## monoclinic Cu₂IrLa₂ [C2/m, No. 12]
DFT (r2SCAN) results
V/N: 22.9 Å^3/atom

## monoclinic Ag₂BaSiTe₂Se₂ [C2, No. 5]
r2SCAN+rVV10 results
V/N: 28.4 Å^3/atom

## tetragonal FeTi₄Sb₂ [I4/mcm, No. 140]
DFT (r2SCAN) results
V/N: 18.6 Å^3/atom

## monoclinic RbH₂Cl₃ [C2/c, No. 15]
DFT (r2SCAN) results
V/N: 24.1 Å^3/atom

## tetragonal Rb₃CsS₂ [P4̄m2, No. 115]
r2SCAN+rVV10 results
V/N: 39.7 Å^3/atom

## orthorhombic Ni₅Co [Amm2, No. 38]
DFT (r2SCAN) results
V/N: 10.5 Å^3/atom

## rhombohedral AcTlSe₂ [R3̄m, No. 166]
r2SCAN+rVV10 results
V/N: 33.8 Å^3/atom

## orthorhombic In₄NiY [Cmcm, No. 63]
DFT (r2SCAN) results
V/N: 21.8 Å^3/atom

## tetragonal Os₂ThSi₂ [I4/mmm, No. 139]
DFT (r2SCAN) results
V/N: 17.4 Å^3/atom

## tetragonal Al₂FeTi₂ [I4₁/amd, No. 141]
DFT (r2SCAN) results
V/N: 15.7 Å^3/atom

## triclinic SnPd₆Mn₂ [P1̄, No. 2]
DFT (r2SCAN) results
V/N: 15.4 Å^3/atom

## orthorhombic PuCoBaS₃ [Cmcm, No. 63]
DFT (r2SCAN) results
V/N: 23.9 Å^3/atom

## monoclinic Ta₃Cs₂Cl₉ [C2/m, No. 12]
r2SCAN+rVV10 results
V/N: 27.6 Å^3/atom

## tetragonal Ga₅NiMg [P4/mmm, No. 123]
DFT (r2SCAN) results
V/N: 16.2 Å^3/atom

## orthorhombic Pd₅Mn₄Mg [Pmmm, No. 47]
DFT (r2SCAN) results
V/N: 14.9 Å^3/atom

## monoclinic PuCe₂Cs₂Se₆ [C2/m, No. 12]
r2SCAN+rVV10 results
V/N: 36.5 Å^3/atom

## BiCd2O2(AsO4) [Cmc21]
DFT (r2SCAN) results
V/N: 14.2 Å^3/atom

## orthorhombic Zn₃Ag₅ [Cmmm, No. 65]
DFT (r2SCAN) results
V/N: 16.0 Å^3/atom

## rhombohedral Y₃Na₄SbTe₈ [R3̄m, No. 166]
r2SCAN+rVV10 results
V/N: 31.2 Å^3/atom

## hexagonal Hg₆BaK [P6̄m2, No. 187]
DFT (r2SCAN) results
V/N: 30.0 Å^3/atom

## monoclinic NaPuO₅As [C2/c, No. 15]
r2SCAN+U results
V/N: 15.3 Å^3/atom

## rhombohedral CuPd₂Ni [R3̄m, No. 166]
DFT (r2SCAN) results
V/N: 13.3 Å^3/atom

## Rb2K2ZnSb2 [R-3m]
r2SCAN+rVV10 results
V/N: 44.4 Å^3/atom

## tetragonal MgCa₁₄Sr [P4/mmm, No. 123]
DFT (r2SCAN) results
V/N: 42.4 Å^3/atom